When a (010)-oriented surface of orthorhombic V<sub>3</sub>Cu in Cmmm (3.9 Å slab) is calculated with HSE06 hybrid DFT, the density of states within about 0.2 eV of the Fermi energy is 0.613 states/eV per atom.

We ran v2-sregTM on tetragonal Sc<sub>5</sub>Pd<sub>4</sub>Al in P4/mmm and found that its density of states within about 0.2 eV of the Fermi energy is 0.640 states/eV per atom.

When a neutral Sc-on-Rh antisite in ScRh2Si in I4/mmm (32-atom cell) is calculated with HSE06 hybrid DFT, the density of states within about 0.4 eV of the Fermi energy is 0.258 states/eV per atom.

When monoclinic Bi<sub>5</sub>Sb<sub>7</sub> in Cm is calculated with MACE-MPA-0 (machine-learned potential), the heat of formation is -0.01 eV per atom.

We ran PET-OMAD-S (machine-learned potential) on rhombohedral Sn<sub>2</sub>Si<sub>7</sub>C in R3m and found that its C44 is 32.79 GPa, its ν (Hill average) is 0.287, its empirically predicted hardness H<sub>V</sub> is 6.286 GPa, its longitudinal sound velocity v<sub>l</sub> (polycrystalline) is 6.189 km/s, its polycrystalline transverse sound velocity is 3.382 km/s and its elastic-constant Debye temperature T<sub>D</sub> is 411.3 K.

When Nb substituting for Sn (site 2 of 2) in SnSiGe2 in Pmc21 (1 in 8) is calculated with r2SCAN meta-GGA, the ΔE<sub>sub</sub> is 1.96 eV.

We ran r2SCAN+SOC on a (11-20)-oriented surface of hexagonal Zr<sub>4</sub>SiC<sub>2</sub>P in P-6m2 (6.7 Å slab) (remark: doubtful: it includes the strain energy of another functional's geometry) and found that its γ<sub>surf</sub> is 2.00 J/m².

When a (11-20)-oriented surface of rhombohedral ScInSe<sub>2</sub> in R-3m (7.7 Å slab) is calculated with r2SCAN meta-GGA, the γ<sub>surf</sub> is 0.53 J/m².

We ran r2SCAN meta-GGA on a (11-20)-oriented surface of rhombohedral ScVO<sub>3</sub> in R-3 (10.3 Å slab) and found that its largest atomic spin magnetic moment is 1.839 Bohr magnetons.

We ran HSE06 hybrid DFT on monoclinic SrCaSnPbTe<sub>4</sub> in P2/m and found that its calculated E<sub>g</sub> is 1.74 eV.

We ran PBEsol+D3(BJ) on the (001) surface of KCN in Pmmn (10.5 Å film) and found that its electron affinity χ is 1.69 eV.

When S substituting for N (SN) (next to 1 Mo and 5 Sc) in monoclinic Sc<sub>3</sub>MoN<sub>4</sub> in P2/c (on 1 of 16 sublattice sites) is calculated with r2SCAN+SOC, the density of states within about 0.4 eV of the Fermi energy is 0.203 states/eV per atom.

When hexagonal BaCaP<sub>2</sub> in P-6m2 is calculated with MACE-MPA-0 (machine-learned potential), the polycrystalline shear modulus in the Voigt-Reuss-Hill approximation is 27.74 GPa, the Young's modulus (Voigt–Reuss–Hill average) is 69.67 GPa, the C11 is 90.29 GPa, the C12 is 46.14 GPa, the C13 is 17.45 GPa and the C33 is 88.83 GPa.

When monoclinic CsK<sub>5</sub>H<sub>4</sub>F<sub>2</sub> in C2/m is calculated with r2SCAN meta-GGA, the polycrystalline shear modulus in the Voigt-Reuss-Hill approximation is 12.06 GPa, the Young's modulus (Voigt–Reuss–Hill average) is 29.74 GPa, the mixing energy relative to K<sub>3</sub>H<sub>2</sub>F and Cs<sub>3</sub>H<sub>2</sub>F in the Immm structure is 16.24 meV atom⁻¹, the ν (Hill average) is 0.233, the longitudinal sound velocity v<sub>l</sub> (polycrystalline) is 3.894 km/s and the polycrystalline transverse sound velocity is 2.296 km/s.

When Pd substituting for Rh (PdRh) (site 1 of 3) in monoclinic Sc<sub>2</sub>Ir<sub>3</sub>Rh<sub>3</sub>B<sub>4</sub> in P2/m (on 1 of 6 sublattice sites) is calculated with r2SCAN meta-GGA, the ΔE<sub>sub</sub> is 0.62 eV.

We ran r2SCAN+rVV10 on a (311)-oriented surface of cubic Pd<sub>3</sub>Cu in Pm-3m (11.5 Å slab) and found that its calculated E<sub>g</sub> is 0.00 eV.